First-principles data

TlGaTe₂ in I4/mcm | r²SCAN | r2SCAN gap without the coupling: 0.69 eV; vs lab value: band gap = 1.2 eV (indirect)